{"formula": "amorphous In-Ga-Zn oxide (In:Ga:Zn = 4:1:1)", "case": "In atom (bonded to 6 O; 3.22 Å from the defect) at an O vacancy holding two H (charge +2; as one H on metal and a hydroxyl; the missing O was bonded to 3 In and 1 Zn; nearest metals In at 2.1 Å, In at 2.3 Å, Zn at 2.3 Å, In at 2.6 Å and Ga at 3.3 Å)", "xc": "DFT-r2SCAN", "remark": "such values missed their lab check, which had only other elements; a learned potential made the glass; the sign means little, as η is near 1", "indium-115 quadrupolar coupling C_Q [MHz]": -242, "quadrupole asymmetry parameter η": 0.95}
{"formula": "silicon", "sg": "Fd3̄m, cubic", "case": "Ar on an interstitial site at the Frank sessile partial dislocation of interstitial type, Burgers vector 1/3⟨111⟩, line along ⟨110⟩, fault plane (111), core structure: 5/7 ring, with every atom fourfold, one defect per 15.4 Å of line", "xc": "DFT-r2SCAN", "remark": "this method missed its lab check", "binding energy to the dislocation (positive = attractive) at a Fermi level 0.16 eV above the VBM [eV]": 3.16, "binding energy to the dislocation (positive = attractive) at a Fermi level 0.42 eV above the VBM [eV]": 3.21}
{"formula": "dissociation of adsorbed Mo(PF₃)₅ into adsorbed Mo(PF₃)₄ and PF₃ on the (110) surface of tetragonal MoSi₂, Mo/Si-terminated", "xc": "rev-vdW-DF2", "remark": "this method puts whole depositions too far uphill", "ΔrE for separately adsorbed species [eV]": -2.15}
{"formula": "the reaction PF* → F* + P* on Co/Si-terminated CoSi2(110)", "xc": "rev-vdW-DF2", "remark": "this method missed its lab check", "barrier height from the adsorbed reactant to the transition state [eV]": 0.35}
{"formula": "ordered Hf₀.₅Zr₀.₅O₂", "sg": "Pc, monoclinic", "case": "lanthanum–vacancy defect pair (LaHf–VO), ordered alloy, ground-state structure in each charge state", "xc": "DFT-r2SCAN", "remark": "not checked against measurements", "acceptor ionization energy (0/1-) [eV]": 3.78, "pressure coefficient of the energy separation from the VBM up to the (0/-1) level [meV/GPa]": 7, "linear pressure coefficient of E_CBM − ε(0/-1) [meV/GPa]": 6}
{"formula": "hafnium silicate", "sg": "I4₁/amd, tetragonal", "case": "copper atom occupying a hafnium lattice site (CuHf), charge -2, spin 1/2, about C2v symmetry, nucleus: Hf with 8 O at 2.01 to 2.30 Å, 3.57 Å from the atom with the most spin, mean of 2 alike", "xc": "r2SCAN on HSE06 geometries", "spin density integrated over the atom's Voronoi cell [electrons]": -0.001}
{"formula": "2H-aluminum nitride", "case": "magnesium–magnesium defect pair (MgAl–MgAl), charge +1, spin 3/2, about C1 symmetry, nucleus: N with 3 Al at 1.90 to 1.94 Å and 1 Mg at 2.13 Å, 3.46 Å from the atom with the most spin", "xc": "DFT-HSE06", "local p-channel spin population (PAW-sphere projection) [electrons]": 0.432}
{"formula": "bare β-Si3N4(0001)", "case": "C atom (bonded to 2 C and F) of intact adsorbed hexafluorobutadiene, coverage 0.67 per nm²", "xc": "HSE06 ΔSCF on r2SCAN+rVV10 geometries", "remark": "its lab check passed, but had no case like this; the surface is metastable, as it has a lower form; at best metastable, as a reacted form is lower; less sure, as electrons probably drifted into a level that the hole pulls down", "C 1s binding energy (referenced to the vacuum level of the adsorbate-free surface, calibrated to one measured line) [eV]": 294.04}
{"formula": "Na₂Si₂O₅ in the amorphous state", "case": "reaction Si-O + HF → Si-F + H-O of one molecule with one Si-O bond, one typical bond, r = 1.64 Å, θ(Si–O–Si) = 130°, nearest neighbors of attacked Si: 4 O, of leaving O: 2 Si", "xc": "r2SCAN+rVV10", "remark": "a learned potential made the glass; other bonds change too", "zero-point contribution to the precursor-state energy (referenced to the gas-phase molecule and pristine glass) [eV]": 0.05, "zero-point contribution to the energy of reaction (referenced to the isolated molecule and pristine glass) [eV]": 0.08}
{"formula": "bare tetragonal W2N(001), of the β-Mo2N type", "case": "ordered monolayer of the thiol C4H10S (R-SH → RS* + ½ H2, R = butyl), 5.46 molecules per nm², 1 per cell", "xc": "rev-vdW-DF2", "remark": "not checked against measurements", "substrate work function before coating [eV]": 4.23}
{"formula": "oxygen vacancy (V_O) in amorphous indium gallium oxide with In:Ga = 2:1", "case": "8-site average, 2 In + 1 Ga around O", "xc": "DFT-HSE06", "remark": "a learned potential made the glass; not checked against measurements", "minimum single-hop barrier for vacancy migration, q = +2 [eV]": 0.53}
{"formula": "isolated slab of 4 cation layers cleaved from bulk α-Ga₂O₃ (corundum, R3̄c) along the (112̄0) plane", "case": "Miller indices referred to a 5.0 × 5.0 × 13.4 Å cell, clean surface", "xc": "r2SCAN+rVV10", "remark": "this method missed its lab check", "cation interlayer relaxation Δd_1,2 vs. bulk (counted from the surface inward, top and bottom averaged) [%]": 3.5, "cation interlayer relaxation Δd_2,3 vs. bulk (counted from the surface inward, top and bottom averaged) [%]": 0.5}
{"formula": "rock-salt Al₀.₇₅Sc₀.₂₅N with compensating cation and N vacancies on 2.08% and 2.08% of their respective sites", "case": "no applied stress, one SQS realization with cell contents Al₃₅Sc₁₂N₄₇", "xc": "DFT (LDA)", "remark": "the same calculation in r2SCAN+rVV10 missed its lab check", "energy referenced to the wurtzite polymorph [meV per formula unit]": 20.4}
{"formula": "pristine (110) surface of rutile SnO₂", "case": "ordered monolayer of the sulfonic acid C12H26O3S (R-SO3H → RSO3* + H*, R = dodecyl, H* on a surface anion), packing density 2.33 molecules/nm², 1 per supercell", "xc": "rev-vdW-DF2", "remark": "this kind of calculation missed its lab check; sensitive to the slab's thickness", "adlayer thickness from the outermost atom of the uncoated surface to that of the adsorbates, disregarding hydrogen [Å]": 8.4}
{"formula": "amorphous Ga-Zn oxide (Ga:Zn = 1:1)", "case": "O atom (bonded to 2 Ga and 2 Zn; 3.40 Å from the defect) at interstitial H (charge -1; as a hydroxyl; nearest metals Zn at 2.4 Å, Ga at 2.5 Å, Ga at 2.6 Å, Zn at 2.7 Å and Ga at 3.0 Å)", "xc": "DFT-r2SCAN", "remark": "not checked against measurements; a learned potential made the glass; metals trap two of the electrons; includes a lasting rearrangement of the glass; without the cell's charged background, about 0.2 eV higher per unit of positive charge; with the core hole its sign may differ", "O 1s binding energy shift without final-state effects, relative to the O average in the defect-free film [eV]": 0.57, "initial-state chemical shift of the O 1s XPS binding energy from the same atom's defect-free value [eV]": -0.14}
{"formula": "TaN(001)/a-Al₂O₃/TaN(001) stack", "case": "Ta atom (bonded to 5 N at 2.18 to 2.30 Å, 1 O at 2.41 Å and 1 Ta at 2.81 Å; in the electrode's outer plane) in a stack", "xc": "r2SCAN ΔSCF", "remark": "atoms' shifts narrowly missed their lab check; one small model of the interface; the stack has a lower, rebuilt form", "Ta 4f XPS binding energy difference (solid vs. Fermi level minus gas-phase TaF₅ vs. vacuum level) [eV]": -11.82, "Ta 4f core-level shift relative to the mean binding energy inside the electrode [eV]": -0.05}